Q: What does HSE06 give for In_Al in Al2 Co3 Mo3 in R32, No. 155 (on 1 of 8 sublattice sites)?
A: The average DOS within approximately ±0.4 eV of the Fermi level is 0.576 states/eV per atom.

Q: What does BEEF-vdW give for Pt1 Ta1 Te5 in P21/m, No. 11?
A: The average DOS within approximately ±0.4 eV of the Fermi level is 0.283 states/eV per atom.

Task: estimate the PBEsol result for Al2 Cu3 Te6 in R3, No. 146.
Answer: average DOS within approximately ±0.4 eV of the Fermi level 0.506 states/eV per atom

Task: estimate the HSE06 result for Ag_Au in Au1 Mg3 in P31m, No. 157 (on 1 of 18 sublattice sites).
Answer: average DOS within approximately ±0.4 eV of the Fermi level 0.247 states/eV per atom

Q: What does r2SCAN give for W substituting for Ti (site 1 of 3) in Ti4Ni3 in R-3 (1 in 16)?
A: The average DOS within approximately ±0.4 eV of the Fermi level is 1.159 states/eV per atom.

Q: What does PBEsol give for a neutral Au-on-Si antisite (3-fold site) in Y3Au4Si4 in Immm (33-atom cell)?
A: The average DOS within approximately ±0.4 eV of the Fermi level is 0.422 states/eV per atom.

Q: What does HSE06 give for Ca1 Ga1 Rh2 Si1 in I4mm, No. 107?
A: The average DOS within approximately ±0.4 eV of the Fermi level is 0.314 states/eV per atom.

Q: What does r2SCAN give for C2 Hf4 Sb1 Te1 in P-6m2, No. 187?
A: The average DOS within approximately ±0.4 eV of the Fermi level is 0.306 states/eV per atom.

Q: What does r2SCAN+rVV10+SOC give for Y_Zr (site 1 of 2) in B2 Co3 Zr1 in R-3m, No. 166 (on 1 of 6 sublattice sites)?
A: The average DOS within approximately ±0.4 eV of the Fermi level is 0.534 states/eV per atom.

Q: What does PBEsol give for Fe1 La2 Mg1 S3 Se3 in R3, No. 146?
A: The average DOS within approximately ±0.4 eV of the Fermi level is 0.500 states/eV per atom, the electron spin polarization in an energy window around EF is -59.77 %, the largest single-site spin moment (m_max) is 1.467 μ_B and the formation energy referenced to the R-3 phases of MgLa2FeS6 and MgLa2FeSe6 is 9.328 meV atom⁻¹.

Task: estimate the HSEsol result for S_C in MAX-phase niobium gallium carbide (on 1 of 8 sublattice sites).
Answer: average DOS within approximately ±0.4 eV of the Fermi level 0.349 states/eV per atom

Task: estimate the r2SCAN result for Pt3 Si2 Sr1 in P63/mmc, No. 194.
Answer: average DOS within approximately ±0.4 eV of the Fermi level 0.347 states/eV per atom

Task: estimate the r2SCAN result for W_Ti in Al2 Cu1 Ti1 in Cm, No. 8 (on 1 of 9 sublattice sites).
Answer: average DOS within approximately ±0.4 eV of the Fermi level 0.594 states/eV per atom

Q: What does HSE06 give for Pt substituting for Ag (site 3 of 5) in Ag5In3 in P3m1 (1 in 20)?
A: The average DOS within approximately ±0.4 eV of the Fermi level is 0.298 states/eV per atom.

Task: estimate the TPSS result for NiAl5 in I4/mcm.
Answer: average DOS within approximately ±0.4 eV of the Fermi level 0.288 states/eV per atom

Q: What does HSE12s give for Ir1 Mg6 Zn1 in I4/mmm, No. 139?
A: The average DOS within approximately ±0.4 eV of the Fermi level is 0.272 states/eV per atom, the G_VRH is 31.69 GPa, the Hill-averaged Young's modulus is 80.10 GPa, the C11 is 119.5 GPa, the C12 is 16.78 GPa and the C13 is 47.01 GPa.